At the DFT (r2SCAN) level, K₂La₂Ti₃O₁₀ (space group I4/mmm) shows a formation energy of -3.32 eV/atom.
At the DFT (r2SCAN) level, the (010) surface of LuZr2Pt3Sn2Bi (space group Imm2) (remark: may be polar) shows a surface energy of 1.47 J/m2.
At the DFT (r2SCAN) level, the (11-20) Zn₃Ge₅Re₄O₆N₁₀ surface (space group R3m) shows a surface energy of 1.98 J/m2.
According to r2SCAN+rVV10, TaN₂H₂ (space group R3m) has a density of 8.01 g/cm³, an energy above competing phases of 92 meV/atom and a cohesive energy of 5.26 eV/atom.
According to DFT (PBEsol), cubic sodium tungsten bronze (NaWO₃) has a magnetic moment of 0.00 μB/atom.
According to hybrid DFT (HSE06), Cd₃InSbTe₃ (space group R3m) has a computed least direct gap of 0.99 eV and a computed band gap with spin-orbit coupling of 0.73 eV.
According to DFT (r2SCAN), CaO2 (space group C2/c) has a bulk modulus of 103 GPa.
At the DFT (r2SCAN) level, Ag₅Ga (space group P-62m) shows a formation energy of 0.00 eV/atom.
At the DFT (r2SCAN) level, the (211) Mg₂SiO₄ surface (space group Fd-3m) shows a surface energy of 1.78 J/m2.
At the r2SCAN+U level, La15Cu16AlO48 (space group Cm) shows a largest atomic moment of 0.81 μB and a magnetisation of 0.00 T.
According to r2SCAN+rVV10, HfZr3O (space group Pm-3m) has a shear modulus of 75 GPa and a Young's modulus of 191 GPa.
At the r2SCAN+rVV10 level, the (001) surface of KNaGa2Ti4O12 (space group P-1) shows a semilocal ionisation energy of 4.66 eV and a semilocal electron affinity of 1.09 eV.